With r²SCAN, we obtain for antiperovskite Cr3GaN (non-spin-polarized) a crystal density of 7.29 g/cc, a cohesive energy E_c of 3.73 eV atom⁻¹ and a N(E_F) of 0.991 per eV per atom.
Calculations on Ti2CuSi4 (titanium copper silicide) (space group No. 63) with r²SCAN yield a crystal density of 4.65 g/cc, a decomposition energy ΔE_d (compound minus competing phases) of -6 meV per atom, a cohesive energy E_c of 5.05 eV atom⁻¹ and a N(E_F) of 0.31 per eV per atom.